First-principles data

| compound | symmetry | case | functional | remark | result |
|---|---|---|---|---|---|
| glassy La₂O₃ | - | reaction La-O + HCl → La-Cl + H-O of one molecule with one La-O bond, 3 typical bonds, averaged | r²SCAN on r²SCAN+rVV10 geometries | the same calculation in r2SCAN+rVV10 missed its lab check on reaction energies; a learned potential made the glass; the search is unsure in glasses with a metal; at some sites the attacked bond doesn't fully break; at some sites it includes a lasting rearrangement of the glass | net reaction energy E_rxn (reference: molecule in vacuum and empty glass matrix, negative values favorable) -1.30 eV |
| amorphous GaZnO_x (Ga/Zn = 2/1) | - | O atom (bonded to 2 Ga and 1 Zn; 2.88 Å from the defect) at interstitial H (charge +1; as a hydroxyl; nearest metals Zn at 2.3 Å, Ga at 2.4 Å, Zn at 2.5 Å, Ga at 2.7 Å and Ga at 3.2 Å) | r²SCAN | not checked against measurements; a learned potential made the glass; includes a lasting rearrangement of the glass; without the cell's charged background, about 0.2 eV higher per unit of positive charge; with the core hole its sign may differ | initial-state O 1s core-level binding energy shift relative to the O average in the defect-free film 0.22 eV; defect-induced initial-state shift in the O 1s binding energy of the same atom 0.09 eV |
| vanadium at the Σ3 (111)[11̄0] symmetric tilt grain boundary in fcc copper | - | solute swapped for a Cu atom 2.1 Å from the plane of the boundary, one per 0.66 nm² of boundary area | r²SCAN | this method missed its lab check | segregation energy relative to a substitutional site in bulk Cu (negative = favorable segregation) 0.02 eV |
| Nb at the coincidence boundary between Ru (0001) and WC-prototype TaN (0001) terminated by Ta | - | area per solute 1.01 nm², supercell with 16:13 surface cells, rotation angle 13.9°, in-plane strains in TaN of 2.2% and 2.2% | r²SCAN | not checked against measurements; an idealized interface, with no sites tried inside the TaN; the host has moments that may be an artifact; the conductor would break within itself first | E_seg,FS (solute, bulk Ru substitutional site to Ru fracture surface, negative if bound) -0.58 eV |
| surface reaction Si₃H₈* → SiH₃SiHSiH₃* + H* on the silicon-terminated (111) face of C54-phase TiSi₂ at an initial N(CH₃)₂ coverage of 3.7 per nm² | - | cell cross-section 1.36 nm^2 | harmonic transition-state theory on r²SCAN+rVV10//rev-vdW-DF2 | the same calculation in rev-vdW-DF2 missed its lab check on clean surfaces' barriers; an adsorbed state may be short-lived; it may split as it lands; the layer rearranges into a higher form than its reference, and a lower one may exist | log10 of the rate constant of the forward reaction in s⁻¹ at 200 °C 5.5; log10 of the rate constant of the forward reaction in s⁻¹ at 300 °C 6.4; log10 of the rate constant of the forward reaction in s⁻¹ at 400 °C 7.1 |
| amorphous GaZnO_x (Ga/Zn = 1/1) | - | Zn atom (neighbours O at 1.92, 2.11 and 2.14 Å; H at 1.57 Å; nearest metal Ga at 2.85 Å; 1.57 Å from the defect) at an O vacancy holding one H (charge -1; as H on metal; the missing O was bonded to 1 Ga and 2 Zn; nearest metals Zn at 1.5 Å, Zn at 2.1 Å, Ga at 2.7 Å, Ga at 2.9 Å and Ga at 3.4 Å) | r²SCAN | not checked against measurements; a learned potential made the glass; metals trap two of the electrons; without the cell's charged background, about 0.2 eV higher per unit of positive charge; with the core hole its sign may differ | initial-state Zn 1s core-level binding energy shift relative to the Zn average in the defect-free film 0.63 eV; defect-induced initial-state shift in the Zn 1s binding energy of the same atom 0.46 eV |
| wurtzite GaN | P6₃mc, No. 186 | lithium substituting for gallium complexed with beryllium at an interstitial site, M_tot = 1 μ_B at q = +1, M_tot = 0 μ_B at q = 0 | DD-r²SCAN | it has rearranged away from the named sites; the same atoms are lower as another defect; such values missed their lab check | vertical photoluminescence energy for electron capture at charge +1 2.44 eV; vertical photoionization energy for hole emission from charge state +1 1.25 eV |
| B1 MgO | - | boron substituting for magnesium complexed with an oxygen-site vacancy, charge +2, Cs symmetry, atom: the defect's B, with 3 O and 3 Mg as neighbours | r²SCAN | - | single-atom spring constant k_max along the stiffest direction with all other atoms clamped 41.6 eV/Å²; second-largest eigenvalue of the single-atom Hessian (all other atoms frozen) 40.2 eV/Å²; lowest eigenvalue of the single-atom Hessian (all other atoms frozen) 16.5 eV/Å² |
| MgZn7Se8 | F-43m | F on Se's site, an ordered alloy, on the 16e site with 3 Zn + 1 Mg neighbours at a mean 2.47 Å | DD-RSH-CAM | - | closest fluorine–magnesium distance, charge state +1 1.86 Å; magnitude of the F displacement from its lattice site for defect charge +1 0.62 Å; closest fluorine–magnesium distance, charge state -1 1.83 Å; magnitude of the F displacement from its lattice site for defect charge -1 1.33 Å |
| 2H-MoTe2 (P63/mmc) with Os on 4.17% of the Mo sites (5.4×10²⁰ cm⁻³) | - | bulk layered crystal, periodic array of neutral dopants, at the undoped r2SCAN+rVV10 lattice, site symmetry mm2, no spin-orbit coupling | LAK on r²SCAN+rVV10 geometries | not checked against measurements | energy of the K conduction-band valley above the conduction-band minimum (undoped host) 0.172 eV; doped-minus-undoped energy of the conduction valley at K relative to the conduction band edge -0.031 eV; depth of the K hole valley below the top of the valence band in the undoped host 0.025 eV; change on doping in the depth of the valence valley at K below the valence band edge -0.002 eV |
| Mo2N | I41/amd | Fe migration by the interstitial mechanism | r²SCAN | not checked against measurements; the host's order may not be its lowest; the perfect host can distort, which makes this less sure; the ideal crystal is unstable in this method | 3D migration barrier 1.02 eV; solution energy at the highest saddle point, relative to bulk Fe 4.82 eV |
| 4H-SiC | P6₃mc, No. 186 | magnesium substituting for silicon complexed with phosphorus substituting for silicon, 4H, charge state +1, S = 1, kk configuration on the Si sublattice, approx. C1 symmetry | r²SCAN on HSE06 geometries | - | summed spin population Σρ(C) 1.85 electrons; summed spin population Σρ(Mg) 0.10 electrons; summed spin population Σρ(P) 0.00 electrons; summed spin population Σρ(Si) 0.05 electrons |
| α-phase Al₂O₃(0001) surface after hydroxylation, with an areal density of bridging OH of 15.3 nm⁻² | - | reaction O-H* + WF6 → O-WF5* + HF (first ligand exchange), periodic surface cell, 1.37 nm² | HSE06-D3(BJ)//r²SCAN+rVV10 | r2SCAN+rVV10 missed its lab check on barriers | E_a,rev (largest minimum-to-saddle rise) 0.81 eV |
| C atom in an interstitial position near the boundary between nitrided SiO₂ and 4H-SiC polar faces | - | 0.6 Å into the amorphous SiO2 from interface 2, the C face, (000-1), of 4H-SiC against nitrided SiO2, bonded to 1 N + 1 O + 1 Si at charge +2, bonded to 1 N + 1 O + 2 Si at charge -2 | TASK | one site in one model; includes a wider rearrangement of the stack; its depth differs with its charge; the same calculation in HSE06 missed its lab check | U_eff (q = +1) -1.10 eV; U_eff (q = 0) 3.86 eV |
| GaAs (F-43m) at a substitutional Hg doping level of 6.9×10²⁰ cm⁻³ (Ga-site dopant fraction x = 3.12%) | - | periodic dopants in the neutral charge state, lattice vectors of the r2SCAN-relaxed undoped host, spin-orbit effects omitted | TASK on r²SCAN geometries | not checked against measurements | Fermi velocity relative to that of the undoped band, corrected for supercell zone folding 0.98; unfolded spectral weight at the Fermi level 77 %; Hg character of the band at the Fermi surface 6.4 %; contribution of the replaced host atom to the band at the Fermi surface before doping 0.8 % |
| Si(100)-(2×1), with one F on each dimer atom | - | C atom (bonded to 3 H and N; C-N 1.47 Å; one of 2 alike) of intact adsorbed ZrCp(NMe2)3, coverage 0.85 per nm² | r²SCAN on r²SCAN+rVV10 geometries | at best metastable, as a reacted form is lower | ground-state partial charge on C from Bader analysis 0.35 e; Bader charge of C with the core hole (hole charge included) -0.81 e; number of electrons gained by the adsorbate on core-hole formation from Bader analysis, which overestimates the charge transfer 0.17; full span of initial-state C 1s XPS shifts within the set of like atoms (highest − lowest) 0.17 eV |
| bare β-Si₃N₄ (0001) surface | - | surface N atom (bonded to 2 Si, and to Zr of the adsorbate; 0.2 Å below the adsorbate-free surface's top heavy atom; one of 3 alike) beside intact adsorbed Zr(NEtMe)4, adsorbed at a surface density of 0.67 × 10¹⁴ per cm² | HSE06 ΔSCF on r²SCAN+rVV10 geometries | its lab check passed, but had no case like this; the surface is metastable, as it has a lower form; partly dissociated, with a bond stretched by over 18% | N 1s BE (vs. E_vac of the adsorbate-free surface, one-point calibration to experiment) 401.95 eV; N 1s CLS relative to the substrate component -0.71 eV |
| one N atom replacing one O atom in amorphous In-Zn oxide (In:Zn atomic ratio 5:1) | - | O position with first-shell In at 2.05, 2.09, 2.09 Å in the undefected host, E_F at the CB minimum, (1/2)N₂ and (1/2)O₂ as energy references | r²SCAN | a learned potential made the glass; not checked against measurements, and a related check on crystals missed; one site in one model; may include the glass's own relaxation; includes a lasting rearrangement of the glass | formation energy in charge state -1 4.07 eV |
| sinoite (Si₂N₂O) | - | aluminum substituting for silicon complexed with antisite oxygen on the nitrogen sublattice, charge 0, atom: Al with 2 O at 1.69 to 1.88 Å and 2 N at 1.80 to 1.81 Å, part of the defect | PBEsol ΔSCF on r²SCAN geometries | such values missed their lab check, which had only other elements | Al 2p BE shift referenced to the aluminum-on-silicon defect with charge -1 1.51 eV |
| bare TiN(100) | - | P atom (in Cl2P; bonded to 2 Cl, and to Ti of the surface) of reacted PCl3 (split into Cl2P (on Ti) and Cl (on Ti)), coverage 0.86 per nm² | RPBE ΔSCF on r²SCAN+rVV10 geometries | not checked against measurements; other products may be lower | shift in P 2p3/2 core ionisation energy (binding energy plus adsorbate-free surface work function) relative to phosphorus attached to 3 Cl in PCl₃ gas -6.83 eV |
| aqueous oxidation of the Si-As bond of SiH2(OH)-AsH2 (a cluster model of arsenic-doped silicon) by H2O2 with HF | - | 3 further explicit waters, etchant at 1 mol/L, its parts already together, a second alternative to the lowest path found, multistep oxidation | ωB97M-V/SMD//B3LYP-D4 | this method missed its lab check; probably too high, as this functional overestimates saddles with a long O-O bond | Gibbs free energy barrier at 25 °C (largest rise from the reactants or any preceding minimum) 119.5 kJ mol⁻¹ |
| the gas-phase protolysis Al(N(CH3)2)3 + N2H4 → Al(N(CH3)2)2(NH2NH) + HN(CH3)2 | - | - | PW6B95-D3(BJ)//ωB97X-D3(BJ) | - | enthalpy of reaction at 298 K 1.4 kJ mol⁻¹ |
| polar orthorhombic (Pca21) HfO2 with Y on 12.5% of the cation sites and W on 6.25% of the cation sites | - | stress-free, one quasi-random Hf26Y4W2O64 cell, uniform polarization reversal with oxygen crossing the cation planes, through Pbcm | LDA | the same calculation in r2SCAN+rVV10 missed its lab check; real films switch at far lower fields | intrinsic coercive field from max. dE/dP along the path, forward switching 22.0 MV/cm; intrinsic coercive field from the maximum slope of the switching path, backward 22.3 MV/cm |
| amorphous hydrogenated silicon carbonitride (a-SiCN:H) containing 21 at.% hydrogen (Si₄₆N₃₂C₂₆H₂₈ model) | - | reaction Si-H + HBr → Si-Br + H2 of one molecule with one Si-H bond, at a 1.49 Å scissile bond chosen as representative, where the attacked silicon has 1 H, 1 N and 2 C ligands and the leaving hydrogen binds 1 Si | r²SCAN on r²SCAN+rVV10 geometries | not checked against measurements; the glass is a bond-switching model; this glass's gap and easiest reactions may be those of defects | ΔE(free molecule + empty glass → pre-reaction complex) 1.72 eV |
| one Nb atom on free-standing graphene with a divacancy rebuilt as three pentagons and three heptagons | - | at the transition state for passing through | r²SCAN+rVV10 | - | d_⊥ from the sheet mid-plane 0.37 Å; q_Bader(Nb) 1.69 e; closest Nb–C distance 1.94 Å; E_def of the sheet 9.60 eV |
| bare, unpassivated (111) Cu₂O | - | B atom (in B2H6; bonded to 4 H, and to Cu of the surface) of reacted B2H6 (rearranged), adsorbed at a surface density of 0.81 × 10¹⁴ per cm² | r²SCAN+rVV10 | another termination may be more stable; the surface is metastable, as it has a lower form; includes a rearrangement of the slab; other products may be lower | distance from B to its nearest bonded H neighbour 1.19 Å; maximum B–H bond length 1.28 Å; length of the B-Cu bond to the substrate 2.10 Å; height z (z = 0 at the top heavy atom of the adsorbate-free surface) 1.5 Å |
| 2H-WS₂ | - | sulfur–tungsten divacancy, 2H polytype, at the measured lattice, charge -2, atom: W with 5 S at 2.27 to 2.40 Å, 2.4 Å from the defect | r²SCAN | the ground state's spin is unsure | ground-state q_Bader(W) 1.23 e; change in W Bader charge relative to the perfect crystal -0.13 e |
| gas-phase silylation reaction PtCl₂(CO)₂ + Si₂Cl₆ → Pt(SiCl₃)Cl(CO)₂ + SiCl₄ | - | - | transition-state theory with Eckart tunneling on PW6B95-D3(BJ)//ωB97X-D3(BJ) | not checked against measurements | log10(k_∞/cm³ molecule⁻¹ s⁻¹) at 100 °C -40.6; log10(k_∞/cm³ molecule⁻¹ s⁻¹) at 200 °C -35.4; log10(k_∞/cm³ molecule⁻¹ s⁻¹) at 300 °C -32.0; log10(k_∞/cm³ molecule⁻¹ s⁻¹) at 400 °C -29.5 |
| C | Fd3̄m, No. 227 | substitutional niobium dopant, charge 0, spin 1/2, about D2d symmetry, nucleus: C with 4 C at 1.54 to 1.56 Å, 2.96 Å from the atom with the most spin, mean of 4 alike | PBEsol on HSE06 geometries | - | A_iso(¹³C) -1.48 MHz; b(¹³C) (where A∥ = a + 2b) 0.52 MHz; atomic spin population (Voronoi partitioning) 0.000 electrons |
| Si adatom defect on a suspended 1T-HfS₂ monolayer | - | - | r²SCAN+rVV10 + spin-orbit coupling | such values missed their lab check | ε(+2/+1) − E_v 0.92 eV; E_c − ε(+2/+1) 0.64 eV; (+2/+1) charge transition level relative to the vacuum level -5.72 eV; ε(+1/0) − E_v 1.28 eV; E_c − ε(+1/0) 0.29 eV; (+1/0) charge transition level relative to the vacuum level -5.37 eV |
| SiH3[N(CH3)2] adsorbed on clean IrO₂(110) | - | non-dissociative adsorption, θ = 0.83 nm⁻² | vdW-DF2 | partly dissociated, with a bond stretched by over 18%; the thin slab distorts; at best metastable, as a reacted form is lower in r2SCAN+rVV10 | min. d(H–Ir), adsorbate H to surface Ir 1.78 Å |
| amorphous InGaZnO_x (In/Ga/Zn molar ratio 3/2/1) | - | In atom (bonded to 6 O; 2.55 Å from the defect) at interstitial H (charge +1; as a hydroxyl; nearest metals Ga at 2.4 Å, In at 2.6 Å, Ga at 2.7 Å, Ga at 2.7 Å and In at 3.2 Å) | r²SCAN | not checked against measurements; a learned potential made the glass; without the cell's charged background, about 0.2 eV higher per unit of positive charge; with the core hole its sign may differ | initial-state In 1s core-level binding energy shift relative to the In average in the defect-free film 0.46 eV; defect-induced initial-state shift in the In 1s binding energy of the same atom 0.33 eV |